Task: estimate the DFT (r2SCAN) result for yttrium and titanium co-doped monoclinic ZrO2 (P21/c) on 12.5% and 6.25% of cation sites respectively, with 3.12% of O sites vacant for charge compensation (stress-free, one quasi-random Zr26Y4Ti2O62 cell).
Answer: average clamped static dielectric constant 21.5, smallest eigenvalue of the static ε_r tensor at zero strain change 16.8, second-largest principal static permittivity at constant strain 21.5 and maximum principal value of the clamped static dielectric tensor (constant strain) 26.2

Q: What does r2SCAN+rVV10 give for SiCl4 on the bare (11-20) face of 4H-SiC (coverage 0.93 per nm², intact) (remark: at best metastable, as a reacted form is lower in r2SCAN+rVV10)?
A: The energy cost of deforming the surface to its adsorbed geometry is 0.03 eV, the molecular deformation energy on adsorption is 0.04 eV, the interaction energy between the deformed adsorbate and the deformed surface is -0.72 eV, the nonlocal dispersion contribution to the adsorption energy is -0.39 eV, the change in zero-point energy upon adsorption is 0.02 eV and the maximum harmonic frequency of the adsorbate is 628 cm⁻¹.

Task: estimate the r2SCAN+rVV10 result for the reaction O-AlMe2* + H2O2 → O-AlMe(OMe)* + H2O (oxidant's insertion; following O-H* + AlMe3 → O-AlMe2* + CH4; the grafted Al is bonded to one O and one OH of the surface) on hydroxylated α-Al2O3(0001) with 15.3 bridging OH/nm² (1.37 nm² cell) (remark: not checked against measurements).
Answer: binding energy before reaction (negative if bound) -0.85 eV, E_rxn (separated products vs. separated reactants) -4.04 eV, energy change from the separated reactants to the separated products, at the energetically preferred site found -4.19 eV, pre-desorption reaction energy, from separated reactants to adsorbed products -4.79 eV and desorption energy of the gaseous product 0.76 eV

Q: What does PBEsol + non-self-consistent spin-orbit coupling on rescaled r2SCAN geometries give for a free-standing 0.77 nm thick (100) film of Ir (space group Fm-3m) (4 atomic layers, with 6.7 Cl atoms/nm² adsorbed in an ordered layer on the top face, 300 K, current along [001]) (remark: not checked against measurements)?
A: The ballistic conductance per unit width G/W is 13.4 G₀/nm, the G_ballistic/A is 1.35 ×10¹⁵ S/m², the ballistic conductance per unit area normalised by its bulk value is 0.694, the conductivity relative to bulk at the same constant relaxation time is 0.382 and the ballistic conductance relative to the clean film along the same crystal direction is 0.734.

Q: What does HSE06 on r2SCAN+rVV10 geometries give for the 180° domain wall on (31-40) in wurtzite ZnO (an IDB* with a kink every 3½ cells, whose step moves those kinks, at -3% biaxial strain across the polar axis) (remark: not checked against measurements; small changes of the gap are unreliable)?
A: The calculated E_g (of a single domain, on the supercell's k-mesh) is 2.50 eV, the calculated E_g (with the walls, on the supercell's k-mesh) is 2.51 eV, the ΔE_v (relative to single domain) is 0.04 eV and the conduction band edge relative to a single domain's is 0.05 eV.

Q: What does PBEsol + a wind-force scattering model give for the Sb solute–vacancy exchange jump into a neighboring Ru site of Ru (space group P63/mmc, No. 194) (2.64 Å jump with fractional vector 0.33, 0.67, 0.5) (remark: the same calculation in r2SCAN missed its lab check; its sign is often wrong in transition metals)?
A: The K (= Z*_w·ρ, j ∥ jump direction, negative along the electron flow) is 110 μΩ-cm.

Task: estimate the hybrid DFT (HSE06) result for interstitial H near the interface of nitrided SiO2 on 4H-SiC(11-20) (5.5 Å into the amorphous SiO2 from interface 1, bonded to 1 O at charge +1, bonded to 1 Si at charge -1) (remark: one site in one model).
Answer: total spin moment in charge state 0 1 μ_B, net atomic charge on the H atom from IAO population analysis, charge state 0 0.01 e and largest local magnetic moment by Hirshfeld analysis, on H, charge state 0 0.89 μ_B

Task: estimate the r2SCAN+rVV10 result for anatase TiO2 with 1 Mg for Ti and 2 interstitial H in 8 formula units (lowest arrangement found, stress-free) (remark: this method missed its lab check; these methods wrongly put other TiO2 phases below rutile).
Answer: energy relative to rutile 30.2 meV per formula unit

Task: estimate the r2SCAN + Boltzmann transport result for A15 Mo3Ge (remark: this method missed its lab check).
Answer: electron mean free path at 295 K, ρλ/ρ_ph 6.21 nm and current-weighted mean electron scattering length λ_mfp at 295 K 6.42 nm

Task: estimate the ωB97M(2) with measured sublimation enthalpies result for the reaction Co(iPr-amd)2(g) → Co(s) + HiPr-amd(g) + CH3CCH(g) + 2 CH3CN(g) + 1/2 C2H4(g) + 2 H2(g) (HiPr-amd: N,N'-diisopropylacetamidine, iPr-amd: N,N'-diisopropylacetamidinate) (remark: the same calculation in ωB97M-V missed its lab check).
Answer: ΔH_rxn(298 K) 4.11 eV

Task: estimate the HSE06 (relaxed in HSE06) result for interstitial O in amorphous In-Ga-Zn oxide (In:Ga:Zn = 3:2:1) (at a site where it rests at charge 0 as a peroxide ion, with O bonded to In at 2.10 Å, In at 2.12 Å, and O bonded to Zn at 2.18 Å, In at 2.21 Å) (remark: a learned potential made the glass; not checked against measurements, and a related check on crystals missed; one site in one model; a lower form of another sort isn't counted).
Answer: effective correlation energy U_eff -0.87 eV

Q: What does hybrid DFT (HSE06) give for Ta replacing one Mo atom in an isolated Janus MoSSe monolayer of 2H type (remark: the spin is unsure; such sites, shapes and spins missed their lab check)?
A: The net magnetic moment from spin at q = +1 is 2 μ_B.

Task: estimate the DD-RSH-CAM result for Ir on Al's site in zinc-blende AlAs (space group F-43m) (remark: spin-orbit coupling matters here, and is left out; less sure for a partly filled d or f shell).
Answer: E(1+/0) - E_VBM 0.74 eV, E_CBM - E(1+/0) 1.49 eV, E(0/1-) - E_VBM 1.53 eV and E_CBM - E(0/1-) 0.71 eV

Task: estimate the hybrid DFT (HSE06) result for N_O in amorphous In-Ga-Zn-O (In:Ga:Zn = 1:2:1) (at an O site originally bonded to Ga at 1.82 Å, Ga at 1.90 Å, In at 2.20 Å, Fermi level at the conduction band minimum, against ½N2 and ½O2) (remark: a learned potential made the glass; not checked against measurements, and a related check on crystals missed; one site in one model).
Answer: defect formation energy, q = +1 5.70 eV and defect formation energy, q = -1 3.67 eV

Task: estimate the PBEsol on r2SCAN+rVV10 geometries result for a free-standing (111) slab of polar orthorhombic (Pca21) ZrO2 with 5 cation layers (polar axis c, with 1 × (O replaced by 2 Cl) on each face per 46 Å² cell) (remark: not checked against measurements; it may have no barrier to the lower form; only metastable).
Answer: vacuum level difference between the polar faces (positive minus negative) -1.45 eV

Q: What does ωB97M-V/SMD//B3LYP-D4 give for Hf–O bond cleavage by F⁻ in the hafnium silicate cluster model HfF3-OSi(OH)3 in aqueous solution (3 further explicit waters, etchant at 1 mol/L, a path on which the metal first binds the new group) (remark: this method missed its lab check; no saddle was found, so a constrained structure stands in for it; includes the metal's uptake of water; the metal may hold too few waters; forms with a further bridge, which can be much lower, were left out)?
A: The relative Gibbs energy of TS3 (Hf-O scission, 25 °C, separated reactants = 0) is -63.4 kJ mol⁻¹.

Task: estimate the r2SCAN+rVV10 result for monolayer Ga2Se3 in the α-In2Se3 structure (at -2% biaxial strain, in a form that is polar, but stacked as AbBaC, on the polar form's lattice) (remark: not checked against measurements).
Answer: energy relative to the polar form 12.57 meV per 5-atom cell

Task: estimate the LAK on r2SCAN geometries result for an O atom (bonded to 4 In; 2.96 Å from the defect) at interstitial H (charge -1; as a hydroxyl; nearest metals Ga at 2.4 Å, In at 2.7 Å, In at 2.7 Å, In at 2.8 Å and In at 2.8 Å) in amorphous In-Ga-Zn oxide (In:Ga:Zn = 2:1:1) (remark: such values missed their lab check; a learned potential made the glass; metals trap two of the electrons, and in HSE06 such forms are almost never as stable as charge +1).
Answer: ¹⁷O C_Q 1.91 MHz

Q: What does LC-ωPBE-D3(BJ)/SMD//B3LYP-D4 give for Si-O bond breaking by acid hydrolysis (H3O⁺, aqueous) in the Si(OH)3-OSi(OH)3 cluster model of SiO2 (2 further explicit waters, etchant at 1 mol/L, associative path) (remark: this method missed its lab check; in ωB97M-V/SMD it lies below a neighboring minimum, so is no barrier from that side; probably too high, as the hydronium must stay beside the bond)?
A: The G(TS1) − G(separated reactants) for Si–O bond formation with H transfer at 25 °C is 78.4 kJ mol⁻¹.

Q: What does optB88-vdW//r2SCAN+rVV10 give for the reaction N-H* + Hf(NMe2)4 → N-Hf(NMe2)3* + HNMe2 (Hf(NMe2)4 = tetrakis(dimethylamido)hafnium) at a full inhibitor layer of 2,2,6,6-tetramethyl-3,5-heptanedione (enol) (bound by Hthd + NH2* → C11H19O2* + NH3; 1.7 per nm²) on a-Si3N4 with 4.3 NH2/nm² and 4.3 NH/nm² (1.16 nm² cell) (remark: not checked against measurements; from a constrained structure, not a true saddle; its edge-sharing tetrahedra may be unusually reactive; one patch of a glass that a learned potential made; the slab has a lower form)?
A: The transition-state energy relative to the separated reactants is 5.46 eV, the ΔE‡ (from the adsorbed state) is 6.39 eV and the shift of the transition-state energy by the inhibitor, inhibited less uninhibited surface, each at its best site is 6.40 eV.

Q: What does scalar-relativistic Hartree-Fock give for an isolated neutral K–Re atom pair (lowest electronic state found, relative to the separate atoms) (remark: not checked against measurements; lacks spin-orbit coupling, which matters here)?
A: The interatomic potential at 1 Å is 150.7 eV, the interatomic potential at 1.1 Å is 99.11 eV, the interatomic potential at 1.2 Å is 67.22 eV, the interatomic potential at 1.3 Å is 46.76 eV, the interatomic potential at 1.4 Å is 32.87 eV and the interatomic potential at 1.5 Å is 23.43 eV.

Task: estimate the hybrid DFT (HSE06) result for F-doped amorphous In-Zn-O (one F_O, In:Zn = 5:1) (at an O site originally bonded to In at 2.08 Å, In at 2.17 Å, In at 2.28 Å, In at 2.29 Å) (remark: a learned potential made the glass; not checked against measurements; one site in one model; in a larger cell the conduction band may take its electrons).
Answer: E_CBM - E(1+/1-) -0.70 eV

Task: estimate the DFT (PBEsol) result for P21/c-phase HfO2 with 6.25% of the cation sites taken by Nb and 3.12% of the anion sites taken by N (stress-free, one quasi-random Hf30Nb2O62N2 cell) (remark: not checked against measurements).
Answer: pseudocubic lattice parameter, shortest axis 5.088 Å, intermediate edge length of the pseudocubic cell 5.166 Å and longest pseudocubic lattice constant 5.273 Å

Q: What does hybrid DFT (HSE06) give for N on O's site in amorphous InGaZnO4 of low density (5.24 g/cm³) (at an O site originally bonded to Ga at 1.84 Å, Ga at 1.84 Å, Zn at 2.04 Å) (remark: a learned potential made the glass; not checked against measurements, and a related check on crystals missed; the RPA puts such levels lower in energy; one site in one model)?
A: The E_CBM - E(1+/1-) is 0.77 eV.

Q: What does ωB97M-V//ωB97X-D3(BJ) give for the gas-phase dissociation BCl3(PH3)⁺ (in loosely held pieces) → BCl3⁺ + PH3 (remark: not checked against measurements; DFT may falsely share the charge between the ion's pieces)?
A: The D(0 K) is 2.16 eV.

Q: What does r2SCAN+rVV10 give for the reaction SiH2Cl2(g) → SiHCl2* + H* (dissociative adsorption) at the two atoms of one dimer (bare Si and bare Si) on adsorbate-free Si(001)-(2×1) strained biaxially by −1.5% in the surface plane (2.29 nm² cell)?
A: The length of the newly formed Si-Si bond in the product is 2.32 Å and the product-state bond length of the newly formed H–Si bond is 1.49 Å.

Task: estimate the rev-vdW-DF2//r2SCAN+rVV10 result for the reaction Cl* + H* → HCl(g) (recombinative desorption) at neighbouring atoms of two dimers in one row (Si-Cl and Si-H) on otherwise H-terminated Ge(001)-(2×1) with a top layer of Si (2.56 nm² cell) (remark: not checked against measurements; a state with two lone dangling bonds may have a lower, spin-polarized form).
Answer: ΔE_rxn (separated products) 3.04 eV, energy of reaction to the adsorbed products (desorption not included) 2.63 eV and desorption energy of the gaseous product 0.41 eV

Q: What does rev-vdW-DF2 give for SiF on a C54 TiSi2(131) surface terminated by both Si and Ti atoms (indexed with a < b < c) (remark: some starts fell apart, so it may be short-lived)?
A: The shortest Si(adsorbate)–Si(surface) bond length is 2.36 Å, the nearest surface Ti distance from adsorbate Si is 2.78 Å and the internal F-Si bond length of the adsorbate is 1.63 Å.

Task: estimate the DLPNO-CCSD(T)/CBS//B3LYP-D4 plus ωB97M-V/SMD solvation with no outer waters and a literature proton hydration energy result for the aqueous half-reaction [AsO(OH)3] + 2 e⁻ ⇌ [AsO2(OH)]²⁻ + H2O (remark: the same calculation in ωB97M-V/SMD missed its lab check; the method's mean absolute error on like measurements is 0.29 V).
Answer: E°_red (vs. SHE) -0.46 V

Q: What does DFT (r2SCAN) give for a Ga atom (neighbours O at 1.83, 1.86 and 1.87 Å; nearest metal Zn at 2.77 Å; 1.63 Å from the defect) with the most spin in its sphere at an O vacancy (charge +1; the missing O was bonded to 3 Ga; nearest metals Ga at 1.6 Å, Ga at 1.9 Å, Ga at 2.2 Å, Zn at 3.4 Å and Ga at 3.5 Å) in amorphous ternary oxide containing gallium and zinc in a mole ratio of 2 to 1 (remark: a learned potential made the glass; this form is never the stable one in HSE06)?
A: The s-channel spin population in the atom's projector augmented-wave sphere is 0.068 electrons, the p-electron spin moment of the atom within its PAW sphere is 0.089 electrons and the on-site d spin population (PAW sphere) is 0.008 electrons.

Task: estimate the HSE06 ΔSCF on r2SCAN+rVV10 geometries result for a surface Si atom (bonded to 4 O, and to O of the adsorbate; 1.5 Å below the adsorbate-free surface's top heavy atom) beside intact adsorbed acetylacetone (enol) on dried amorphous SiO2 surface with strained, exposed Si and a free OH density of 1.4 nm⁻² (coverage 0.69 per nm²) (remark: its lab check passed, but had no case like this; one small patch, and a learned potential made the glass; the surface is metastable, as it has a lower form; at best metastable, as a reacted form is lower).
Answer: E_B(Si 2p3/2) (adsorbate-free surface E_vac = 0, calibrated to one experimental line) 109.42 eV and ΔE_B(Si 2p3/2) relative to the substrate line 0.56 eV

Q: What does transition-state theory on rev-vdW-DF2//r2SCAN+rVV10 (no better than guessing on published processes) give for the initial uptake of HfCl4 after the inhibitor pyridine (100 Pa; a layer with a one-molecule gap in each cell wherever it stays) on clean Cu(111) vs. amorphous SiO2 with 4.1 OH/nm² (precursor at 10 Pa) (remark: this method missed its lab check on sticking probabilities; first steps on ideal surfaces, not a film's selectivity; one patch of a glass that a learned potential made; the limits are for a further step that takes 1 s or no time; the slab has a lower form; this approach missed its lab check on selectivity; uptake on Cu(111) is rough)?
A: The minimum log10 ratio of the uptake rate on Cu(111) to that on SiO2 at 150 °C is -8.7, the minimum log10 ratio of the uptake rate on Cu(111) to that on SiO2 at 250 °C is -9.8, the minimum log10 ratio of the uptake rate on Cu(111) to that on SiO2 at 350 °C is -10.1, the upper limit of log10(R_Cu(111)/R_SiO2) for uptake at 150 °C is 0.1, the upper limit of log10(R_Cu(111)/R_SiO2) for uptake at 250 °C is 0.4 and the upper limit of log10(R_Cu(111)/R_SiO2) for uptake at 350 °C is 0.9.